Simulation summary

gas-phase reaction TiH → Ti + H / a collision-limit estimate on r2SCAN-D4//PBE0-D3(BJ) (remark: not checked against measurements; a ground state's spin is unsure) / log10 of the upper-bound first-order rate constant (s⁻¹) in the high-pressure limit at 200 °C: -16.4 / log10 of the upper-bound first-order rate constant (s⁻¹) in the high-pressure limit at 300 °C: -10.9 / log10 of the upper-bound first-order rate constant (s⁻¹) in the high-pressure limit at 400 °C: -7.0
gas-phase reaction Rh(C5Me5)(CO)2 → Rh(C5Me5)(CO) + CO / a collision-limit estimate on ωB97M(2)//PBE0-D3(BJ) (remark: not checked against measurements; a ground state's spin is unsure) / log10 of the upper-bound first-order rate constant (s⁻¹) in the high-pressure limit at 200 °C: -7.3 / log10 of the upper-bound first-order rate constant (s⁻¹) in the high-pressure limit at 300 °C: -2.8 / log10 of the upper-bound first-order rate constant (s⁻¹) in the high-pressure limit at 400 °C: 0.3
gas-phase reaction Ir(MeCp)(C4H6) → Ir(MeCp) + butadiene, C4H6: butadiene / a collision-limit estimate on r2SCAN-D4//PBE0-D3(BJ) (remark: not checked against measurements) / log10 of the upper-bound first-order rate constant (s⁻¹) in the high-pressure limit at 200 °C: -28.2 / log10 of the upper-bound first-order rate constant (s⁻¹) in the high-pressure limit at 300 °C: -19.6 / log10 of the upper-bound first-order rate constant (s⁻¹) in the high-pressure limit at 400 °C: -13.5
gas-phase reaction InH2(nPr) → InH2 + nPr / a collision-limit estimate on CCSD(T)//PBE0-D3(BJ) (remark: not checked against measurements) / log10 of the upper-bound first-order rate constant (s⁻¹) in the high-pressure limit at 200 °C: -9.6 / log10 of the upper-bound first-order rate constant (s⁻¹) in the high-pressure limit at 300 °C: -4.7 / log10 of the upper-bound first-order rate constant (s⁻¹) in the high-pressure limit at 400 °C: -1.3
gas-phase reaction SiF3(OtBu) → SiF2(OtBu) + F / a collision-limit estimate on r2SCAN-D4//PBE0-D3(BJ) (remark: not checked against measurements) / log10 of the upper-bound first-order rate constant (s⁻¹) in the high-pressure limit at 200 °C: -55.9 / log10 of the upper-bound first-order rate constant (s⁻¹) in the high-pressure limit at 300 °C: -43.0 / log10 of the upper-bound first-order rate constant (s⁻¹) in the high-pressure limit at 400 °C: -34.0
gas-phase reaction GaCl2(acac) → GaCl2 + acac, acac: acetylacetonato / a collision-limit estimate on r2SCAN-D4//PBE0-D3(BJ) (remark: not checked against measurements) / log10 of the upper-bound first-order rate constant (s⁻¹) in the high-pressure limit at 200 °C: -25.8 / log10 of the upper-bound first-order rate constant (s⁻¹) in the high-pressure limit at 300 °C: -17.6 / log10 of the upper-bound first-order rate constant (s⁻¹) in the high-pressure limit at 400 °C: -11.9
gas-phase reaction IrCp(C2H4)(CO) → IrCp(C2H4) + CO / a collision-limit estimate on CCSD(T)//PBE0-D3(BJ) (remark: not checked against measurements) / log10 of the upper-bound first-order rate constant (s⁻¹) in the high-pressure limit at 200 °C: -8.9 / log10 of the upper-bound first-order rate constant (s⁻¹) in the high-pressure limit at 300 °C: -4.2 / log10 of the upper-bound first-order rate constant (s⁻¹) in the high-pressure limit at 400 °C: -0.9
gas-phase reaction SiH3(CH2tBu) → SiH3 + CH2tBu / a collision-limit estimate on ωB97M(2)//PBE0-D3(BJ) (remark: not checked against measurements) / log10 of the upper-bound first-order rate constant (s⁻¹) in the high-pressure limit at 200 °C: -20.5 / log10 of the upper-bound first-order rate constant (s⁻¹) in the high-pressure limit at 300 °C: -13.5 / log10 of the upper-bound first-order rate constant (s⁻¹) in the high-pressure limit at 400 °C: -8.6
the gas-phase reaction Hf(MeCp)H3 → Hf(MeCp)H2 + H / a collision-limit estimate on PBE0-D3(BJ) (remark: not checked against measurements) / log10 of the upper-bound first-order rate constant (s⁻¹) in the high-pressure limit at 200 °C: -17.8 / log10 of the upper-bound first-order rate constant (s⁻¹) in the high-pressure limit at 300 °C: -11.7 / log10 of the upper-bound first-order rate constant (s⁻¹) in the high-pressure limit at 400 °C: -7.3
gas-phase reaction Al(acnac)3 → Al(acnac)2 + acnac, acnac: 4-methylamino-3-penten-2-onato / a collision-limit estimate on r2SCAN-D4//PBE0-D3(BJ) (remark: not checked against measurements; the program warned about an electronic state) / log10 of the upper-bound first-order rate constant (s⁻¹) in the high-pressure limit at 200 °C: -17.4 / log10 of the upper-bound first-order rate constant (s⁻¹) in the high-pressure limit at 300 °C: -10.4 / log10 of the upper-bound first-order rate constant (s⁻¹) in the high-pressure limit at 400 °C: -5.6
gas-phase reaction [CdCl2]2 → 2 CdCl2 / a collision-limit estimate on ωB97M-V//PBE0-D3(BJ) (remark: not checked against measurements) / log10 of the upper-bound first-order rate constant (s⁻¹) in the high-pressure limit at 200 °C: 6.0 / log10 of the upper-bound first-order rate constant (s⁻¹) in the high-pressure limit at 300 °C: 7.8 / log10 of the upper-bound first-order rate constant (s⁻¹) in the high-pressure limit at 400 °C: 9.1
gas-phase reaction ScCp2I → ScCp2 + I / a collision-limit estimate on ωB97M-V//PBE0-D3(BJ) (remark: not checked against measurements; unsure, as CCSD(T) disagrees) / log10 of the upper-bound first-order rate constant (s⁻¹) in the high-pressure limit at 200 °C: -20.3 / log10 of the upper-bound first-order rate constant (s⁻¹) in the high-pressure limit at 300 °C: -13.9 / log10 of the upper-bound first-order rate constant (s⁻¹) in the high-pressure limit at 400 °C: -9.4
gas-phase reaction SiF4 → SiF3 + F / a collision-limit estimate on ωB97M(2)//PBE0-D3(BJ) (remark: not checked against measurements) / log10 of the upper-bound first-order rate constant (s⁻¹) in the high-pressure limit at 200 °C: -56.3 / log10 of the upper-bound first-order rate constant (s⁻¹) in the high-pressure limit at 300 °C: -43.3 / log10 of the upper-bound first-order rate constant (s⁻¹) in the high-pressure limit at 400 °C: -34.2
the gas-phase reaction Sb(NHMe)3 → Sb(NHMe)2 + NHMe / a collision-limit estimate on ωB97M(2)//PBE0-D3(BJ) (remark: not checked against measurements) / log10 of the upper-bound first-order rate constant (s⁻¹) in the high-pressure limit at 200 °C: -9.8 / log10 of the upper-bound first-order rate constant (s⁻¹) in the high-pressure limit at 300 °C: -4.7 / log10 of the upper-bound first-order rate constant (s⁻¹) in the high-pressure limit at 400 °C: -1.2
gas-phase reaction HfH(NMe2)3 → HfH(NMe2)2 + NMe2 / a collision-limit estimate on r2SCAN-D4//PBE0-D3(BJ) (remark: not checked against measurements) / log10 of the upper-bound first-order rate constant (s⁻¹) in the high-pressure limit at 200 °C: -22.2 / log10 of the upper-bound first-order rate constant (s⁻¹) in the high-pressure limit at 300 °C: -14.8 / log10 of the upper-bound first-order rate constant (s⁻¹) in the high-pressure limit at 400 °C: -9.7
gas-phase reaction Co(CO)2(NO)(thf) → Co(CO)2(NO) + THF, thf: tetrahydrofuran / a collision-limit estimate on ωB97M-V//PBE0-D3(BJ) (remark: not checked against measurements; spin-contaminated) / log10 of the upper-bound first-order rate constant (s⁻¹) in the high-pressure limit at 200 °C: 10.6 / log10 of the upper-bound first-order rate constant (s⁻¹) in the high-pressure limit at 300 °C: 12.0 / log10 of the upper-bound first-order rate constant (s⁻¹) in the high-pressure limit at 400 °C: 13.0
gas-phase reaction Ti(NHMe)(OMe)3 → Ti(OMe)3 + NHMe / a collision-limit estimate on r2SCAN-D4//PBE0-D3(BJ) (remark: not checked against measurements) / log10 of the upper-bound first-order rate constant (s⁻¹) in the high-pressure limit at 200 °C: -14.2 / log10 of the upper-bound first-order rate constant (s⁻¹) in the high-pressure limit at 300 °C: -8.2 / log10 of the upper-bound first-order rate constant (s⁻¹) in the high-pressure limit at 400 °C: -3.9
gas-phase reaction AlMe2I → AlMe2 + I / a collision-limit estimate on PBE0-D3(BJ) (remark: not checked against measurements) / log10 of the upper-bound first-order rate constant (s⁻¹) in the high-pressure limit at 200 °C: -23.0 / log10 of the upper-bound first-order rate constant (s⁻¹) in the high-pressure limit at 300 °C: -16.2 / log10 of the upper-bound first-order rate constant (s⁻¹) in the high-pressure limit at 400 °C: -11.4
gas-phase reaction SiCl3(NCO) → SiCl3 + NCO / a collision-limit estimate on PBE0-D3(BJ) (remark: not checked against measurements) / log10 of the upper-bound first-order rate constant (s⁻¹) in the high-pressure limit at 200 °C: -34.6 / log10 of the upper-bound first-order rate constant (s⁻¹) in the high-pressure limit at 300 °C: -25.4 / log10 of the upper-bound first-order rate constant (s⁻¹) in the high-pressure limit at 400 °C: -18.9
gas-phase reaction GeH2(NMe2)2 → GeH(NMe2)2 + H / a collision-limit estimate on r2SCAN-D4//PBE0-D3(BJ) (remark: not checked against measurements) / log10 of the upper-bound first-order rate constant (s⁻¹) in the high-pressure limit at 200 °C: -17.5 / log10 of the upper-bound first-order rate constant (s⁻¹) in the high-pressure limit at 300 °C: -11.4 / log10 of the upper-bound first-order rate constant (s⁻¹) in the high-pressure limit at 400 °C: -7.2
the gas-phase reaction NiCl2(SMe2) → NiCl2 + Me2S / a collision-limit estimate on ωB97M-V//PBE0-D3(BJ) (remark: not checked against measurements) / log10 of the upper-bound first-order rate constant (s⁻¹) in the high-pressure limit at 200 °C: 5.2 / log10 of the upper-bound first-order rate constant (s⁻¹) in the high-pressure limit at 300 °C: 7.2 / log10 of the upper-bound first-order rate constant (s⁻¹) in the high-pressure limit at 400 °C: 8.6
gas-phase reaction NbF4(NH2) → NbF4 + NH2 / a collision-limit estimate on ωB97M(2)//PBE0-D3(BJ) (remark: not checked against measurements) / log10 of the upper-bound first-order rate constant (s⁻¹) in the high-pressure limit at 200 °C: -19.9 / log10 of the upper-bound first-order rate constant (s⁻¹) in the high-pressure limit at 300 °C: -13.2 / log10 of the upper-bound first-order rate constant (s⁻¹) in the high-pressure limit at 400 °C: -8.5
the gas-phase reaction Si(iPr)(NMe2)3 → Si(NMe2)3 + iPr / a collision-limit estimate on PBE0-D3(BJ) (remark: not checked against measurements) / log10 of the upper-bound first-order rate constant (s⁻¹) in the high-pressure limit at 200 °C: -14.9 / log10 of the upper-bound first-order rate constant (s⁻¹) in the high-pressure limit at 300 °C: -8.6 / log10 of the upper-bound first-order rate constant (s⁻¹) in the high-pressure limit at 400 °C: -4.2
gas-phase reaction BCl2(Me-amd) → BCl2 + Me-amd, Me-amd: N,N'-dimethylacetamidinato / a collision-limit estimate on PBE0-D3(BJ) (remark: not checked against measurements) / log10 of the upper-bound first-order rate constant (s⁻¹) in the high-pressure limit at 200 °C: -36.5 / log10 of the upper-bound first-order rate constant (s⁻¹) in the high-pressure limit at 300 °C: -26.7 / log10 of the upper-bound first-order rate constant (s⁻¹) in the high-pressure limit at 400 °C: -19.8